Calculated properties

crystal; case; functional; remark; result
amorphous SiO2 with 4.1 OH per nm²; band of the antisymmetric deformation of CH3 bonded to Si (4 modes per cell) at the reacting site after the step O-H* + SiMe3(NC4H8) → O-SiMe2(NC4H8)* + CH4, 1.5 nm² cell; r2SCAN+rVV10; "not checked against measurements; one small patch, and a learned potential made the glass; the product may have lower forms"; infrared intensity per cell for polarization perpendicular to the surface 8.8 km/mol
polar orthorhombic ZrO2 (space group 29) with cation-site Nd at 6.25% and compensating O vacancies on 1.56% of the O sublattice; Zr30Nd2O63 SQS (one configuration), (001) film strained biaxially by 0%, collective polarization reversal, o-t-o path; r2SCAN meta-GGA; not checked against measurements; "ΔEsw (switching barrier) 37.8 meV per formula unit; end-point energy difference of the switching path (final minus initial) at fixed dopant arrangement 28.6 meV per formula unit; half of the polarisation reversal 2P_s along the c-axis 44.7 μC cm⁻²"